{"compound": "Ca₃TeO₆", "space_group": "Ia-3", "method": "HSE", "computed bandgap [eV]": 3.44}
{"compound": "Ca3CdZnAs2S2", "space_group": "P21/m", "method": "DD-RSH-CAM with spin-orbit coupling", "computed bandgap [eV]": 1.89}
{"compound": "Na₂CdO₂", "space_group": "C2/c", "method": "G0W0 with spin-orbit coupling", "computed bandgap [eV]": 2.84}
{"compound": "Ni4Zn2GaGe", "space_group": "P4/mmm", "method": "r²SCAN", "computed bandgap [eV]": 0.00}
{"compound": "ordered CsGa₀.₅Al₀.₅Se₂", "space_group": "C2/c", "method": "HSE", "computed bandgap [eV]": 3.11}
{"compound": "Rb₂BaOTe", "space_group": "P2₁2₁2₁", "method": "HSE06+D3", "computed bandgap [eV]": 2.87}
{"compound": "Mg₃Be₁₂Sc₂N₁₂", "space_group": "P-31m", "method": "r²SCAN", "computed bandgap [eV]": 2.37}
{"compound": "Ti₆TeS₁₄", "space_group": "R-3", "method": "HSE06+D3", "computed bandgap [eV]": 1.06}